Task: estimate the PBEsol result for magnesium gold zinc selenide (MgAuZn2Se4) (space group I-42m) (remark: doubtful: the cell is unstable against strain in DFT).
Answer: C11 50.26 GPa, C12 66.56 GPa, C13 56.25 GPa, C33 87.00 GPa and C44 20.00 GPa

Q: What does SevenNet-0 (machine-learned potential) give for VIrPd (space group P63/mmc)?
A: The C11 is 218.5 GPa, the C12 is 282.0 GPa, the C13 is 134.7 GPa, the C33 is 412.3 GPa and the C44 is 18.12 GPa.

Task: estimate the MACE-MPA-0 (machine-learned potential) result for potassium gold phosphide (K3Au3P2) (space group R-3m) (remark: doubtful: it relaxed to a cell whose proportions differ from the given one's by over 8%).
Answer: C11 14.03 GPa, C12 9.67 GPa, C13 14.47 GPa, C33 44.23 GPa and C44 1.02 GPa

Task: estimate the MACE-MPA-0 (machine-learned potential) result for CuPdP (space group P4/nmm) (remark: doubtful: the cell is unstable against strain in DFT).
Answer: C11 155.6 GPa, C12 111.1 GPa, C13 111.0 GPa, C33 230.1 GPa and C44 -8.48 GPa

Task: estimate the PET-OMat-S (machine-learned potential) result for intermetallic Au2AgCuIn2 (space group P-4m2) (remark: doubtful: the cell is unstable against strain in DFT).
Answer: C11 66.66 GPa, C12 72.68 GPa, C13 71.23 GPa, C33 85.62 GPa and C44 11.34 GPa

Q: What does BLYP+D3(BJ) give for Cs2MgI2Cl2 (space group I4/mmm)?
A: The C11 is 31.05 GPa, the C12 is 18.57 GPa, the C13 is 7.77 GPa, the C33 is 36.40 GPa, the C44 is -0.28 GPa and the frequency of the highest optical mode at Γ in the computed cell is 215.1 cm-1.

Task: estimate the PET-OMat-S (machine-learned potential) result for indium silver antimonide (InAg2Sb) (space group R-3m) (remark: doubtful: it relaxed to a cell whose proportions differ from the given one's by over 8%).
Answer: C11 70.46 GPa, C12 56.73 GPa, C13 52.14 GPa, C33 69.09 GPa and C44 -0.88 GPa

Task: estimate the SevenNet-l3i5 (machine-learned potential) result for Sr2HfO3F2 (space group P4/nmm) (remark: doubtful: the cell is unstable against strain in DFT).
Answer: C11 145.9 GPa, C12 42.36 GPa, C13 64.07 GPa, C33 108.4 GPa and C44 -171.0 GPa

Q: What does EAM (force field) give for AgTaCu2 (space group P-6m2)?
A: The C11 is 84.49 GPa, the C12 is 160.1 GPa, the C13 is 40.60 GPa, the C33 is 152.8 GPa and the C44 is 24.98 GPa.

Task: estimate the PBEsol result for barium scandium bismuth oxide (Ba2ScBiO6) (space group R-3) (remark: doubtful: the cell is unstable against strain in DFT).
Answer: C11 124.2 GPa, C12 202.1 GPa, C13 82.53 GPa, C33 235.1 GPa, C44 26.02 GPa and polycrystalline shear modulus in the Voigt-Reuss-Hill approximation 64.44 GPa

Q: What does PET-OMAD-S (machine-learned potential) give for zirconium niobium tungsten germanide (ZrNbW2Ge2) (space group P4mm) (remark: doubtful: the cell is unstable against strain in DFT)?
A: The C11 is 210.8 GPa, the C12 is 240.0 GPa, the C13 is 97.58 GPa, the C33 is 369.3 GPa and the C44 is 54.59 GPa.

Task: estimate the PBEsol result for rubidium sodium copper selenide (RbNa2CuSe2) (space group I4mm) (remark: doubtful: the cell is unstable against strain in DFT).
Answer: C11 32.70 GPa, C12 8.62 GPa, C13 19.34 GPa, C33 48.43 GPa and C44 -8.42 GPa